Simulation summary

With r²SCAN+U, we obtain for CsRb2CrF6 in P-1, #2 a 5p orbital population per Cs atom (occupied states) of 5.9, a centre of gravity of the occupied Cs 5p states with respect to the top of the valence band of -6.97 eV, a 4p orbital population per Rb atom (occupied states) of 6.0, a centre of gravity of the occupied Rb 4p states with respect to the top of the valence band of -9.44 eV, a 3d orbital population per Cr atom (occupied states) of 3.9 and a centre of gravity of the occupied Cr 3d states with respect to the top of the valence band of -1.92 eV.